Computed values

Within DD-PBE0 on HSE06 geometries, a platinum atom occupying an aluminum lattice site (Pt_{Al}) in sapphire (aluminium oxide) (charge -1, spin 1, about C3 symmetry, nucleus: Pt with 6 O at 2.09 to 2.22 Å, part of the defect and with the most spin) (remark: transition-metal guests' couplings missed their lab check; much of the isotropic part may be the PAW potential's error; the orbital term is left out, and may be large) is found to have an A_iso(¹⁹⁵Pt) of -1523 MHz.